{"compound": "ThNa2P2", "space_group": "P-3m1", "system": "+4.5% uniaxial strain along [0001]", "method": "r²SCAN", "lowest optical phonon frequency at Γ (imaginary shown as negative) [cm^-1]": 115.0, "average ε∞": 8.079, "zero-frequency electronic refractive index (directional average)": 2.842}
{"compound": "zinc-blende SiGe", "space_group": "F-43m", "system": "+3.6% shear strain between [001] and [110]", "method": "Tersoff (force field)", "lowest optical phonon frequency at Γ (imaginary shown as negative) [cm^-1]": 436.3}
{"compound": "Au2BaSiTe3Se", "space_group": "P1", "system": "-0.8% uniaxial strain along [100]", "method": "r²SCAN", "lowest optical phonon frequency at Γ (imaginary shown as negative) [cm^-1]": 20.56}
{"compound": "Al3Mn4Si", "space_group": "P4/mmm", "system": "+2.25% biaxial strain in the (001) plane", "method": "MACE-MPA-0 (machine-learned potential)", "lowest optical phonon frequency at Γ (imaginary shown as negative) [cm^-1]": 106.4}